PbGe3STe2Se in Pm, #6
functional: rev-vdW-DF2
mean distance from Te to its nearest neighbour: 2.812 Å